We ran HSE on a substitutional Co impurity in Si (charge 0, spin 1/2, about C3v symmetry, nucleus: Si with 1 Co at 2.31 Å and 3 Si at 2.35 Å, 2.31 Å from the atom with the most spin) (remark: not fully relaxed; may be spin-contaminated) and found that its net spin on the atom (in its Voronoi cell) is 0.072 electrons, its net s spin on the atom (in its PAW sphere) is 0.005 electrons, its net p spin on the atom (in its PAW sphere) is 0.016 electrons and its net d spin on the atom (in its PAW sphere) is -0.002 electrons.